| Compound | Space group | Case | Theory | Perpendicular strain ε⊥ along the (0001) normal [%] |
|---|---|---|---|---|
| MgZn3O4 | P3m1 | +1.2% biaxial strain in the (0001) plane | DFT-PBEsol | -1.299 |